Calculations on orthorhombic ZrNiZn2 (Pmmn) with r2SCAN yield a worst-axis ρ_0λ of 19.1 ×10⁻¹⁶ Ω m².
With r²SCAN+U, we obtain for Cr3Ta8O24 (Pmm2) a worst-axis ρ_0λ of 893 ×10⁻¹⁶ Ω m² and a transport spin polarisation of 1 %.